Hf3VAl2C2 (P3m1, trigonal), neutral Al vacancy (next to 6 Al and 6 Hf), 32-site supercell, all Δμ = 0 relative to the elemental phases / vdW-DF-cx (remark: doubtful: it includes the strain energy of another functional's geometry) / defect formation energy 3.08 eV
La2Ni2Ga (Cmmm, orthorhombic), neutral Ni vacancy, 30-site supercell, all Δμ = 0 relative to the elemental phases / PBEsol / defect formation energy 0.68 eV